ScAlN₂ (space group #166) | PBEsol | calculated bandgap 0.69 eV